Simulation summary

crystal; symmetry; system; functional; lattice parameter a [Å]; average distance from the dopant site to its 12 nearest neighbors [Å]; relative change in volume per atom [%]
alpha′-Ag3In; Pm-3m; Al substituting for In, 1 in 8; r²SCAN; 4.169; 2.895; -1.149